Within DFT-HSE06, hexagonal IrPtGe (space group P-62m, hexagonal) is found to have a volume per atom of 15.0 A^3/atom. Within MACE-MPA-0 (machine-learned potential), monoclinic Zr8AgAuIn2 (space group C2/m, monoclinic) is found to have a volume per atom of 21.9 A^3/atom.